With r2SCAN+rVV10, we obtain for rearranged OH-terminated amorphous Al2O3 with 3.6 OH/nm² replaced by Cl (A = 1.11 nm² per surface cell) (remark: a rebuilt layer, which a real surface needn't reach; one patch of a glass that a learned potential made) a mean length of the intact back bonds to O before the modification (surface Al bonded to 1 Cl of the added atoms) of 1.821 Å and a mean length of the intact back bonds to O after the modification (surface Al bonded to 1 Cl of the added atoms) of 1.849 Å.